DFT results

Compound  Space group  Method  B_0 [GPa]  experimental value
In2GaAlSbAs3  P1  GGA-PBEsol  58  -
ZrVSe3Te  P3m1  rVV10  34  -
intermetallic Au5Cu4  I4/mmm  MACE-MPA-0 (machine-learned potential)  133  -
NbV2Si6 (niobium vanadium silicide)  C222  GGA-PBEsol  186  -
intermetallic TaTi2W3  Amm2  HSE  221  -
Ti3Ir2CuGa2Al  Amm2  GGA-PBEsol  180  -
Ga3AlSbN3  Pm  MACE-MPA-0 (machine-learned potential)  56  -
Mg2ZnI6  C2/m  rVV10  21  -
Hf2TaInC  P4/mmm  GGA-PBEsol  169  -
CaLaPt2As2 (calcium lanthanum platinum arsenide)  P-3m1  GGA-PBEsol  95  -
vacancy-ordered double perovskite cesium tellurium iodide  -  GGA-PBEsol  12  -
MgInGaTe4 (magnesium indium gallium telluride)  I-4  r²SCAN  27  -
Ca3S2Te  P-3m1  GGA-PBEsol  53  -
Ni3Al2Bi  P-6m2  SevenNet-0 (machine-learned potential)  112  -
yttrium orthovanadate (YVO4)  P4/nbm  PET-OMAD-S (machine-learned potential)  148  YVO4 (I41/amd): bulk modulus 138 GPa
intermetallic CaPdAg4  F-43m  SevenNet-l3i5 (machine-learned potential)  73  -